{"compound": "amorphous 4:2:3 indium-gallium-zinc oxide", "system": "O atom (bonded to 2 In and 1 Ga; 3.35 Å from the defect) at interstitial H (charge -1; as H on metal; nearest metals Ga at 1.6 Å, Zn at 2.0 Å, In at 2.7 Å, Zn at 3.0 Å and Zn at 3.3 Å)", "method": "r2SCAN meta-GGA", "remark": "not checked against measurements; a learned potential made the glass; usually not the lowest form at this charge; without the cell's charged background, about 0.2 eV higher per unit of positive charge; with the core hole its sign may differ", "O 1s binding energy shift in the initial-state approximation, relative to the O mean in the pristine film [eV]": -0.26, "O 1s binding energy shift in the initial-state approximation, relative to the same atom without the defect [eV]": 0.03}
{"compound": "amorphous In-Ga-Zn oxide (In:Ga:Zn = 2:1:1)", "system": "O atom (bonded to 3 In and 1 Zn; 3.59 Å from the defect) at an O vacancy (charge 0; the missing O was bonded to 2 In and 2 Zn; nearest metals Zn at 1.6 Å, Zn at 1.9 Å, In at 2.1 Å, In at 2.5 Å and Ga at 3.4 Å)", "method": "r2SCAN meta-GGA", "remark": "not checked against measurements; a learned potential made the glass; with the core hole its sign may differ", "O 1s binding energy shift in the initial-state approximation, relative to the O mean in the pristine film [eV]": 0.78, "O 1s binding energy shift in the initial-state approximation, relative to the same atom without the defect [eV]": -0.24}
{"compound": "In-Zn-O in the amorphous phase (In:Zn at. ratio 1:1)", "system": "O atom (bonded to 2 In and 2 Zn; 3.76 Å from the defect) at an O vacancy (charge +2; the missing O was bonded to 2 In and 2 Zn; nearest metals Zn at 2.1 Å, In at 2.3 Å, In at 2.5 Å, Zn at 3.0 Å and Zn at 3.1 Å)", "method": "r2SCAN meta-GGA", "remark": "not checked against measurements; a learned potential made the glass; without the cell's charged background, about 0.2 eV higher per unit of positive charge; with the core hole its sign may differ", "O 1s binding energy shift in the initial-state approximation, relative to the O mean in the pristine film [eV]": -0.58, "O 1s binding energy shift in the initial-state approximation, relative to the same atom without the defect [eV]": -0.13}
{"compound": "amorphous InGaZnO4", "system": "O atom (bonded to 1 In and 2 Ga; 3.86 Å from the defect) at an O vacancy (charge +2; the missing O was bonded to 2 In and 1 Zn; nearest metals Zn at 2.1 Å, In at 2.2 Å, In at 2.4 Å, Ga at 3.1 Å and Ga at 3.4 Å)", "method": "r2SCAN meta-GGA", "remark": "not checked against measurements; a learned potential made the glass; without the cell's charged background, about 0.2 eV higher per unit of positive charge; with the core hole its sign may differ", "O 1s binding energy shift in the initial-state approximation, relative to the O mean in the pristine film [eV]": -0.18, "O 1s binding energy shift in the initial-state approximation, relative to the same atom without the defect [eV]": 0.11}
{"compound": "amorphous In-Ga-Zn oxide (In:Ga:Zn = 1:1:4)", "system": "O atom (bonded to 4 Zn; 2.98 Å from the defect) at interstitial H (charge +1; as a hydroxyl; nearest metals Zn at 2.4 Å, Zn at 2.4 Å, Zn at 2.5 Å, Zn at 2.7 Å and Zn at 2.8 Å)", "method": "r2SCAN meta-GGA", "remark": "not checked against measurements; a learned potential made the glass; without the cell's charged background, about 0.2 eV higher per unit of positive charge; with the core hole its sign may differ", "O 1s binding energy shift in the initial-state approximation, relative to the O mean in the pristine film [eV]": -0.29, "O 1s binding energy shift in the initial-state approximation, relative to the same atom without the defect [eV]": -0.14}
{"compound": "amorphous In-Ga-Zn oxide (In:Ga:Zn = 5:1:6)", "system": "O atom (bonded to 2 In and 2 Zn; 3.37 Å from the defect) at interstitial H (charge -1; as a hydroxyl; nearest metals Zn at 2.4 Å, Ga at 2.5 Å, Zn at 2.6 Å, In at 2.8 Å and In at 3.0 Å)", "method": "r2SCAN meta-GGA", "remark": "not checked against measurements; a learned potential made the glass; it may ionize in a larger cell; metals trap two of the electrons, and in HSE06 such forms are almost never as stable as charge +1; without the cell's charged background, about 0.2 eV higher per unit of positive charge; with the core hole its sign may differ", "O 1s binding energy shift in the initial-state approximation, relative to the O mean in the pristine film [eV]": 0.20, "O 1s binding energy shift in the initial-state approximation, relative to the same atom without the defect [eV]": -0.27}
{"compound": "In-Ga-O in the amorphous phase (In:Ga at. ratio 3:1)", "system": "O atom (bonded to 4 In; to 3 In without the defect; 2.52 Å from the defect) at interstitial H (charge -1; as H on metal; nearest metals In at 1.9 Å, In at 2.0 Å, Ga at 3.0 Å, In at 3.1 Å and In at 3.4 Å)", "method": "r2SCAN meta-GGA", "remark": "not checked against measurements; a learned potential made the glass; usually not the lowest form at this charge; includes a lasting rearrangement of the glass; without the cell's charged background, about 0.2 eV higher per unit of positive charge; with the core hole its sign may differ", "O 1s binding energy shift in the initial-state approximation, relative to the O mean in the pristine film [eV]": -0.02, "O 1s binding energy shift in the initial-state approximation, relative to the same atom without the defect [eV]": 0.38}
{"compound": "amorphous 2:1:2 indium-gallium-zinc oxide", "system": "O atom (bonded to 2 In, 1 Ga and 1 Zn; 2.52 Å from the defect) at an O vacancy holding one H (charge +1; as H on metal; the missing O was bonded to 1 In, 1 Ga and 2 Zn; nearest metals Zn at 2.0 Å, Zn at 2.0 Å, Ga at 2.2 Å, In at 2.9 Å and Zn at 3.1 Å)", "method": "r2SCAN meta-GGA", "remark": "not checked against measurements; a learned potential made the glass; includes a lasting rearrangement of the glass; without the cell's charged background, about 0.2 eV higher per unit of positive charge; with the core hole its sign may differ", "O 1s binding energy shift in the initial-state approximation, relative to the O mean in the pristine film [eV]": 0.13, "O 1s binding energy shift in the initial-state approximation, relative to the same atom without the defect [eV]": 0.17}
{"compound": "am-Ga₂O₃", "system": "O atom (bonded to 3 Ga; 3.75 Å from the defect) at interstitial H (charge -1; as H on metal; nearest metals Ga at 1.5 Å, Ga at 2.9 Å, Ga at 2.9 Å, Ga at 3.0 Å and Ga at 3.0 Å)", "method": "r2SCAN meta-GGA", "remark": "not checked against measurements; a learned potential made the glass; usually not the lowest form at this charge; includes a lasting rearrangement of the glass; without the cell's charged background, about 0.2 eV higher per unit of positive charge; with the core hole its sign may differ", "O 1s binding energy shift in the initial-state approximation, relative to the O mean in the pristine film [eV]": 0.08, "O 1s binding energy shift in the initial-state approximation, relative to the same atom without the defect [eV]": 0.37}
{"compound": "amorphous 1:3:2 indium-gallium-zinc oxide", "system": "O atom (bonded to 1 In and 2 Ga; 2.63 Å from the defect) at an O vacancy (charge 0; the missing O was bonded to 1 In and 2 Ga; nearest metals Ga at 1.5 Å, Ga at 1.6 Å, In at 2.7 Å, Zn at 3.3 Å and In at 3.5 Å)", "method": "r2SCAN meta-GGA", "remark": "not checked against measurements; a learned potential made the glass; with the core hole its sign may differ", "O 1s binding energy shift in the initial-state approximation, relative to the O mean in the pristine film [eV]": -0.13, "O 1s binding energy shift in the initial-state approximation, relative to the same atom without the defect [eV]": -0.03}
{"compound": "amorphous 2:1:3 indium-gallium-zinc oxide", "system": "O atom (bonded to 1 In and 3 Zn; 3.98 Å from the defect) at interstitial H (charge -1; as H on metal; nearest metals Zn at 1.7 Å, In at 2.0 Å, Zn at 3.0 Å, In at 3.0 Å and Zn at 3.5 Å)", "method": "r2SCAN meta-GGA", "remark": "not checked against measurements; a learned potential made the glass; usually not the lowest form at this charge; without the cell's charged background, about 0.2 eV higher per unit of positive charge; with the core hole its sign may differ", "O 1s binding energy shift in the initial-state approximation, relative to the O mean in the pristine film [eV]": 0.22, "O 1s binding energy shift in the initial-state approximation, relative to the same atom without the defect [eV]": -0.07}
{"compound": "amorphous 1:3:6 indium-gallium-zinc oxide", "system": "O atom (bonded to 1 In, 1 Ga and 2 Zn; 3.84 Å from the defect) at interstitial H (charge -1; as a hydroxyl; nearest metals Zn at 2.5 Å, Zn at 2.6 Å, Zn at 2.7 Å, Ga at 2.8 Å and Ga at 2.8 Å)", "method": "r2SCAN meta-GGA", "remark": "not checked against measurements; a learned potential made the glass; metals trap two of the electrons, and in HSE06 such forms are almost never as stable as charge +1; without the cell's charged background, about 0.2 eV higher per unit of positive charge; with the core hole its sign may differ", "O 1s binding energy shift in the initial-state approximation, relative to the O mean in the pristine film [eV]": -0.28, "O 1s binding energy shift in the initial-state approximation, relative to the same atom without the defect [eV]": -0.05}
{"compound": "amorphous 4:1:1 indium-gallium-zinc oxide", "system": "O atom (bonded to 3 In and 1 Zn; 3.69 Å from the defect) at an O vacancy (charge 0; the missing O was bonded to 4 In; nearest metals In at 1.7 Å, In at 1.9 Å, In at 2.4 Å, In at 2.7 Å and In at 3.5 Å)", "method": "r2SCAN meta-GGA", "remark": "not checked against measurements; a learned potential made the glass; with the core hole its sign may differ", "O 1s binding energy shift in the initial-state approximation, relative to the O mean in the pristine film [eV]": 0.07, "O 1s binding energy shift in the initial-state approximation, relative to the same atom without the defect [eV]": 0.26}
{"compound": "In-Zn-O in the amorphous phase (In:Zn at. ratio 5:1)", "system": "O atom (bonded to 3 In and 1 Zn; 3.67 Å from the defect) at an O vacancy (charge +2; the missing O was bonded to 4 In and 1 Zn; nearest metals Zn at 2.2 Å, In at 2.5 Å, In at 2.6 Å, In at 2.7 Å and In at 2.8 Å)", "method": "r2SCAN meta-GGA", "remark": "not checked against measurements; a learned potential made the glass; without the cell's charged background, about 0.2 eV higher per unit of positive charge; with the core hole its sign may differ", "O 1s binding energy shift in the initial-state approximation, relative to the O mean in the pristine film [eV]": 0.56, "O 1s binding energy shift in the initial-state approximation, relative to the same atom without the defect [eV]": 0.20}
{"compound": "Ga-Zn-O in the amorphous phase (Ga:Zn at. ratio 1:5)", "system": "O atom (bonded to 3 Zn; 3.86 Å from the defect) at interstitial H (charge +1; as a hydroxyl; nearest metals Zn at 2.6 Å, Zn at 2.7 Å, Zn at 2.8 Å, Zn at 3.0 Å and Zn at 3.0 Å)", "method": "r2SCAN meta-GGA", "remark": "not checked against measurements; a learned potential made the glass; includes a lasting rearrangement of the glass; without the cell's charged background, about 0.2 eV higher per unit of positive charge; with the core hole its sign may differ", "O 1s binding energy shift in the initial-state approximation, relative to the O mean in the pristine film [eV]": -0.30, "O 1s binding energy shift in the initial-state approximation, relative to the same atom without the defect [eV]": -0.09}
{"compound": "amorphous In-Ga-Zn oxide (In:Ga:Zn = 3:1:2)", "system": "O atom (bonded to 3 In; to 2 In and 1 Zn without the defect; 2.57 Å from the defect) at interstitial H (charge -1; as H on metal; nearest metals Zn at 1.6 Å, In at 2.1 Å, Zn at 2.6 Å, Zn at 2.7 Å and Zn at 3.1 Å)", "method": "r2SCAN meta-GGA", "remark": "not checked against measurements; a learned potential made the glass; usually not the lowest form at this charge; without the cell's charged background, about 0.2 eV higher per unit of positive charge; with the core hole its sign may differ", "O 1s binding energy shift in the initial-state approximation, relative to the O mean in the pristine film [eV]": -0.57, "O 1s binding energy shift in the initial-state approximation, relative to the same atom without the defect [eV]": -0.69}